## SmPSe4 (P-1)
r2SCAN+rVV10 results
hole mass 10° off the (010) normal: 0.97 m₀
mh at 22° to [001]: 1.7 m₀
valence-band hole effective mass at an angle of 20° to the reciprocal axis a*: 7.8 m₀

## Rb2WCl4F2 (C2/m)
r2SCAN+U+rVV10 shifted to the HSE06 gap results
long-wavelength index of refraction: 1.79
optical dielectric constant: 3.20
RI at 589 nm: 1.83
optical birefringence (λ → ∞): 0.143
birefringence at 589 nm: 0.172
photon energy hν at the 1 per micron onset of direct absorption: 3.48 eV

## C6H12CuN6O10 (P-1)
r2SCAN+U+rVV10 results
mean Bader charge on copper atoms: 1.32 e
mean Bader charge on carbon atoms: 1.03 e
mean Bader charge on oxygen atoms: -0.84 e
mean Bader charge on nitrogen atoms: -0.59 e
mean Bader charge on hydrogen atoms: 0.37 e

## Cs2BiBr5 (Pnma)
r2SCAN+rVV10 results
average QTAIM atomic volume of Cs: 37.6 Å³
average QTAIM atomic volume of Bi: 22.4 Å³
average QTAIM atomic volume of Br: 39.6 Å³

## Sc2MnFeGe2 (Ibam)
r²SCAN results
mean Bader charge on scandium atoms: 1.53 e
mean Bader charge on manganese atoms: 0.28 e
mean Bader charge on iron atoms: -0.03 e
mean Bader charge on germanium atoms: -1.65 e

## Mg2Zn6Ga (P-3m1)
r²SCAN results
heat of formation: -0.06 eV per atom

## trirutile LiFe2F6 (P42nm)
HSE results
calculated minimum direct band gap: 1.58 eV

## LaWO4F (C2/m)
r²SCAN results
W–O nearest-neighbor distance: 1.76 Å
La–F nearest-neighbor distance: 2.34 Å